Q: What does rev-vdW-DF2 on r2SCAN+rVV10 geometries give for the reaction Ge-S + NH3 → Ge-NH2 + H-S of one molecule with one Ge-S bond in GeS₂ with an amorphous structure (arithmetic mean across 3 typical bonds) (remark: barely checked against measurements; a learned potential made the glass; probably about 0.2 eV too low, to judge by coupled cluster on molecules; at some sites a higher saddle may lie on the way)?
A: The reaction barrier measured from the free molecule and the empty glass is 1.00 eV.

Q: What does r2SCAN meta-GGA give for 3C-SiC (space group F-43m) doped with 1.5×10²¹ cm⁻³ S occupying 3.12% of the C sites (neutral dopants arranged periodically, fixed undoped r2SCAN cell, without spin-orbit interaction) (remark: not checked against measurements; the Fermi level is uncertain)?
A: The Fermi level position with respect to the conduction band edge (EF − Ec) is 0.808 eV.

Task: estimate the CCSD(T) with measured sublimation enthalpies and rev-vdW-DF2's formation energy of the solid result for the reaction 5 Ti(CH3)Cl3(g) + 54 SiH2I2(g) → Ti5Si3(s) + 36 SiHI3(g) + 15 SiH3Cl(g) + 11 H2(g) + 5 CH4(g).
Answer: ΔH_rxn(298 K) -5.38 eV

Task: estimate the HSE06 on r2SCAN geometries result for heavily selenium-doped β-Ga₂O₃ (C2/m) with dopants occupying 4.17% of the gallium sites (1.6×10²¹ atoms/cm³) (uncharged dopants in a regular array, each next to 4 oxygen atoms, r2SCAN lattice as before doping, mirror-only site symmetry, SOC ignored) (remark: not checked against measurements).
Answer: calculated undoped host band gap 4.149 eV

Task: estimate the r2SCAN ΔSCF on r2SCAN+rVV10 geometries result for an O atom (in C6H15O3Ti; bonded to C and Ti) of the adsorbed product of the step O-Ti(OiPr)3* + H2O → O-Ti(OH)(OiPr)2* + iPrOH (earlier: Ti(OiPr)4 binds at O-H and loses OiPr as iPrOH) on amorphous InGaZnO₄ bearing 6.9 OH groups per square nanometer (surface concentration Γ = 0.86 nm⁻²) (remark: not checked against measurements; one small patch, and a learned potential made the glass; the surface is metastable, as it has a lower form; the product may have lower forms).
Answer: O 1s binding energy shift referenced to the O bonded to C and Ti in gas-phase TTIP -0.42 eV, initial-state part of the O 1s shift (relative to O bonded to C and Ti in gaseous Ti(OiPr)4) 0.43 eV and final-state (screening) part of the O 1s shift (relative to O bonded to C and Ti in gaseous Ti(OiPr)4) -0.85 eV

Task: estimate the HSE06 on r2SCAN geometries result for an O atom (bonded to 3 In and 1 Ga; 3.17 Å from the defect) at interstitial H (charge -1; as H on metal; nearest metals In at 1.8 Å, In at 2.1 Å, Ga at 2.7 Å, In at 3.2 Å and Ga at 3.4 Å) in amorphous In-Ga oxide (In:Ga = 1:1) (remark: such values missed their lab check; a learned potential made the glass; usually not the lowest form at this charge; includes a lasting rearrangement of the glass).
Answer: electric quadrupole coupling constant C_Q of the O-17 nucleus 2.54 MHz

Task: estimate the r2SCAN+rVV10 result for a loss peak (mostly the O-H stretch of OH bonded to B) in the infrared difference spectrum (after less before, reacting groups only, field normal to the surface, 20 cm-1 line width) of the step B-O-H* + Hf(NMe2)4 → B-O-Hf(NMe2)3* + HNMe2 (earlier: BCl3 binds at O-H and loses Cl as HCl, then H2O replaces the grafted group's Cl with OH, releasing HCl (twice)) on α-cristobalite SiO₂(101) surface with 4.9 single silanol groups per nm² (1.6 nm² per periodic cell) (remark: not checked against measurements; the product may have lower forms).
Answer: decrease in IR intensity per cell (single-line equivalent, matched by peak height) 25 km/mol

Task: estimate the r2SCAN with HSE06 band edges result for a Cr(Y) center in YAG (Y₃Al₅O₁₂) (space group Ia-3d) (best-case growth conditions for incorporation, μ_Cr = 0 eV and μ_Y = -3.94 eV with the elemental standard states as zero) (remark: not checked against measurements).
Answer: formation energy at the VBM for charge state +2 -0.55 eV, formation energy at the VBM for charge state +1 0.01 eV, formation energy at the VBM for charge state 0 1.72 eV, formation energy at the VBM for charge state -1 5.98 eV, formation energy at the VBM for charge state -2 12.33 eV and midgap formation energy 1.72 eV

Q: What does RPBE on r2SCAN geometries give for vacancy-mediated Ag diffusion in NbSi₂ (niobium silicide) (space group P6₂22) (on the Si sublattice, in a pair with one Si vacancy) (remark: the same calculation in r2SCAN missed its lab check)?
A: The Ea for diffusion at constant cv is 0.67 eV.

Q: What does r2SCAN + one-dimensional multiphonon theory with HSE06 coupling give for the N(C)–V(C) complex in C (space group Fd-3m) (spin state with total moment 2 μB for defect charge -1 and 1 μB for defect charge -2) (remark: other routes probably dominate; such values missed their lab check badly, and real capture can be far faster)?
A: The electron capture cross section by direct multiphonon emission at 300 K for the defect in charge state -1 is 1.5e-19 cm².

Task: estimate the HSE06-D3(BJ)//r2SCAN+rVV10 result for the reaction Mn(N2H4)* + 2 Cl* → Mn vacancy + MnCl2(N2H4)(g) at a top Mn atom (originally bonded to 5 Cl) on MnCl2(10-14) (1.58 nm² cell) (remark: not checked against measurements).
Answer: etch product desorption energy 2.96 eV

Task: estimate the HISS result for a V_O–H pair near the Al₂O₃/Al₀.₂₅Ga₀.₇₅N(0001) heterointerface (Al₂O₃/Al₀.₂₅Ga₀.₇₅N interface #1 (Ga-polar, (0001)), 0.8 Å on the amorphous Al₂O₃ side) (remark: one site in one model; a metastable level in HSE06; the passivant doesn't stay bonded at the defect; a nearby site is lower; a lower state of another sort isn't counted; the same calculation in HSE06 missed its lab check).
Answer: defect transition level (+3/+2) above EV of Al₀.₂₅Ga₀.₇₅N 2.67 eV

Q: What does harmonic transition-state theory on rev-vdW-DF2 give for the reaction [CH3][N]1[Si]2[N]([CH3])[C]12[CH3]* → cyclo[C(CH3)(NCH3)N(CH3)Si]* on Co(0001) (remark: this method missed its lab check on barriers; further bonds break past the saddle)?
A: The log₁₀ of the forward rate constant kf (s⁻¹) at 200 °C is 2.7, the log₁₀ of the forward rate constant kf (s⁻¹) at 300 °C is 4.0 and the log₁₀ of the forward rate constant kf (s⁻¹) at 400 °C is 4.9.

Task: estimate the HSE06 on r2SCAN geometries result for a Zn atom (bonded to 4 O; 3.31 Å from the defect) at an O vacancy with one H 2.9 Å away (charge -1; as H on metal; the missing O was bonded to 1 In and 3 Zn; the metals nearest to the vacant site are Zn at 1.5 Å, Zn at 1.6 Å, Zn at 1.9 Å, In at 2.7 Å and In at 2.9 Å) in amorphous In-Zn-O with In:Zn = 1:2 (remark: such values missed their lab check; a learned potential made the glass; metals trap two of the electrons, and in HSE06 such forms are almost never as stable as charge +1).
Answer: C_Q (e²qQ/h) of ⁶⁷Zn 22.3 MHz

Q: What does LAK on r2SCAN geometries give for MgZnO2 (Pmc21) with Sb on 6.25% of the Zn sites (1.3×10²¹ cm⁻³) (ordered alloy, periodic array of neutral dopants, at the undoped r2SCAN lattice, site symmetry m, no spin-orbit coupling) (remark: not checked against measurements; another form is close in energy, and other methods may prefer it)?
A: The EF − EC (undoped host with the same number of electrons in jellium) is 1.086 eV.

Q: What does RPBE on r2SCAN+rVV10 geometries give for one chromium atom on an unsupported, defect-free monolayer of 1T-PtS₂ (remark: the same calculation in r2SCAN+rVV10 missed its lab check; at its deepest site the atom has taken the place of one Pt, which it pushed off)?
A: The binding strength at the deepest site, measured from the isolated atom (positive if bound) is 2.49 eV.

Q: What does HSE06 hybrid DFT give for a Se(F) center in rhombohedral YOF (Δμi = 0 for all elements, relative to the elemental phases) (remark: an unsure finite-size correction; not checked against measurements)?
A: The formation energy at the VBM for charge state +5 is -1.94 eV.

Task: estimate the r2SCAN+rVV10 on rescaled rev-vdW-DF2 geometries result for sulfur replacing one cobalt atom in the outermost layer of the (110) surface of CoSi₂ terminated by cobalt and silicon (optimized geometry has S off its nominal site) (remark: the same calculation in rev-vdW-DF2 missed its lab check on pure metals).
Answer: substitution energy with S referenced to gas-phase H₂S minus H₂ and Co to ferromagnetic bulk Co -0.31 eV and segregation energy ΔE_seg referenced to a like site 3.8 Å beneath the surface (negative values favour this site) -2.29 eV

Q: What does r2SCAN+rVV10 give for one H2O molecule in TiSi₂O₆ with an amorphous structure (at one cell's bottleneck, in a ring of 4 Ti, 6 Si and 10 O atoms, centred 2.05 Å from the nearest atom of the undisturbed glass, closest contact H to O 1.82 Å, at the transition state) (remark: a learned potential made the glass; a lower path may be missing)?
A: The maximum guest harmonic frequency in the frozen-host approximation is 3700 cm⁻¹, the 2nd highest guest harmonic frequency in the frozen-host approximation is 3510 cm⁻¹, the 3rd highest harmonic normal-mode frequency of the gas species with the glass network fixed is 1570 cm⁻¹, the 4th largest harmonic wavenumber of the guest species with the host immobilized is 700 cm⁻¹, the 5th largest harmonic wavenumber of the guest species with the host immobilized is 650 cm⁻¹ and the 6th largest harmonic wavenumber of the guest species with the host immobilized is 510 cm⁻¹.

Q: What does ωB97M-V/SMD//B3LYP-D4 give for the hydrolytic scission of the Si–N linkage of Si(OSiH₃)₂(NH₂)-NHSiH₃, a molecular model of silicon oxynitride, facilitated by NH₃ in aqueous medium (3 additional explicit water molecules, 1 M etchant, associative mechanism) (remark: this method missed its lab check)?
A: The electronic complexation energy (reactant complex minus separated reactants) is -39.4 kJ mol⁻¹, the electronic energy of TS1 (Si–O bond formation and H transfer) relative to the separated reactants is -19.0 kJ mol⁻¹, the ΔE_elec of the first intermediate (adduct) vs. separated reactants is -46.9 kJ mol⁻¹, the electronic energy of the second transition state (hydrogen transfer) with respect to the isolated reactants is -27.0 kJ mol⁻¹, the INT2 (adduct) electronic energy relative to infinitely separated reactants is -85.9 kJ mol⁻¹ and the relative electronic energy of TS3 (H transfer, separated reactants set to zero) is -64.8 kJ mol⁻¹.

Q: What does r2SCAN meta-GGA give for the Al(Si)–Si(N) complex in beta-Si₃N₄ (nitrogen site having 3 silicon neighbours, mean distance 1.73 Å, excess of spin-up over spin-down worth 1 μB at charge +1 and 0 μB at charge 0) (remark: one charge is never the lowest (negative U); the pair isn't bound at some charges; from an extrapolated curve; such barriers missed their lab check, and real ones can be far lower)?
A: The classical barrier for electron capture at charge state +1 (configuration-coordinate diagram) is 1.80 eV.

Q: What does HSE06 hybrid DFT give for a Cᵢ center in GaP (gallium phosphide) (defect charge +1, spin magnetic moment 1 μB) (remark: from a small supercell, whose images affect the defect strongly)?
A: The C–P distance to the 2 nearest P neighbors is 1.77 Å, the force constant k of the C–P stretch (2 nearest P atoms) is 15.9 eV/Å², the shortest C–Ga interatomic distance is 1.90 Å and the spring constant for stretching between carbon and the closest gallium atom is 16.1 eV/Å².

Task: estimate the r2SCAN ΔSCF result for the O atom (of those within 4 Å) whose 1s level changes most at an O vacancy (charge +2) in amorphous In-Ga-Zn oxide (In:Ga:Zn = 5:1:6) (remark: not checked against measurements; a learned potential made the glass; without the cell's charged background, about 0.2 eV higher per unit of positive charge; some sites aren't minima in HSE06; some sites include a lasting rearrangement of the glass).
Answer: O 1s core-level binding energy shift relative to the O average in the defect-free film, averaged over the 5 sites bonded to 1 In and 3 Zn 0.62 eV

Task: estimate the DD-PBE0 on HSE06 geometries result for the Sn(Ga)–V(Ga) complex in GaN (gallium nitride) (charge 0, spin 1, about Cs symmetry, nucleus: Sn with 4 N at 1.98 to 2.11 Å, part of the defect, 4.62 Å from the atom with the most spin) (remark: the isotropic part lacks core polarization).
Answer: a_iso(¹¹⁹Sn) 16.0 MHz and anisotropic part (A∥ − a)/2 of the ¹¹⁹Sn hyperfine interaction -0.89 MHz

Q: What does DFT (PBEsol) give for layered hexagonal (held flat) AlN with B on 8.33% of the cation sites and Y on 8.33% of the cation sites (stress-free, one quasi-random Al40B4Y4N48 cell) (remark: not checked against measurements)?
A: The energy relative to the wurtzite phase is 234.5 meV per formula unit.

Q: What does r2SCAN-D4//ωB97X-D3(BJ) give for the reactant complex of the gas-phase protolysis TaH3Cp2 + CH3CH2OH → TaH2(CH3CH2O)Cp2 + H2 (singlet) (remark: not checked against measurements)?
A: The relative enthalpy ΔH at 298 K (isolated reactants taken as zero) is -27.2 kJ mol⁻¹.

Task: estimate the optB86b-vdW on r2SCAN geometries result for migration of the Ni interstitial in Ta (space group P4₂/mnm) (remark: not checked against measurements; a lower path may be missing; activation energies built on it missed their lab check).
Answer: migration energy along [001] 1.01 eV and upper-bound activation energy for migration in three dimensions 1.03 eV

Q: What does DD-PBE0 on HSE06 geometries give for an Y(Ge) center in alpha-quartz GeO₂ (space group P3₁21) (charge +2, spin 3/2, about C1 symmetry, nucleus: O with 1 Ge at 1.83 Å and 1 Y at 2.27 Å, 2.92 Å from the atom with the most spin) (remark: a lower, rearranged state exists; a state with opposed spins is lower; the ground state is unsure)?
A: The a_iso(¹⁷O) is -16.6 MHz, the axial component of the ¹⁷O hyperfine tensor, (A∥ − A_iso)/2 is -44.8 MHz, the ¹⁷O quadrupole coupling constant is -14.8 MHz and the atomic spin population (Voronoi partitioning) is 0.916 electrons.

Task: estimate the r2SCAN-D4//ωB97X-D3(BJ) result for the pre-reaction complex of the gas-phase protolysis MoBr₄ + CH₃CH(CH₃)OH → Mo(CH₃CH(CH₃)O)Br₃ + HBr (in the S = 1 spin state) (remark: not checked against measurements).
Answer: relative enthalpy ΔH at 298 K (isolated reactants taken as zero) -68.7 kJ mol⁻¹

Q: What does r2SCAN molecular dynamics give for one impact of a neutral 50 eV Ar atom on fluorine-terminated silicon (100) in the 2×1 reconstruction (one F at each end of every dimer) (incident at 75° from the normal, on a line that passes 0.63 Å from F 1.5 Å above the top and 1.83 Å from F 1.5 Å above the top, slab at 0 K) (remark: one trajectory, not a mean)?
A: The max. Ar depth relative to the highest host atom (positive below, negative above) is -2.50 Å, the minimum projectile–F separation during the impact is 1.41 Å, the minimum projectile–Si separation during the impact is 2.69 Å, the max. recoil KE of any Si slab atom is 9.49 eV and the max. recoil KE of any F slab atom is 20.49 eV.

Q: What does RPBE on r2SCAN geometries give for vacancy-mediated Ir diffusion in Sc-Al compound ScAl (space group Pm-3m) (on the Sc sublattice, in a pair with one Sc vacancy) (remark: not checked against measurements; activation energies built on it missed their lab check)?
A: The 3D migration barrier is 1.15 eV and the highest transition-state energy among the impurity hops, referenced to the ground-state impurity–vacancy complex is 1.15 eV.

Task: estimate the PBEsol ΔSCF on r2SCAN+rVV10 geometries result for an O atom (in Cl2HOTi; bonded to H and Ti, and to Ti of the surface) of the adsorbed product of the step O-TiCl3* + H2O → O-TiCl2(OH)* + HCl (earlier: TiCl4 binds at O-H and loses Cl as HCl) on hydroxylated (001) face of anatase-phase TiO₂ bearing 4.7 terminal OH groups per square nanometer (surface concentration Γ = 0.78 nm⁻²) (remark: not checked against measurements; the real surface's full reconstruction is left out; the product may have lower forms).
Answer: ΔBE(O 1s) vs. gas-phase H₂O (reference O bonded to 2 H) -2.60 eV